crystal; method; Eem [eV]
garnet-type {Lu6Ca4Y2}[Al4Hf4](Al12)O48 doped with Ce; ΔSCF with PBEsol; 2.630
garnet-type {Y12}[Sc6Al2](Al12)O48 doped with Ce; ΔSCF with PBEsol; 2.462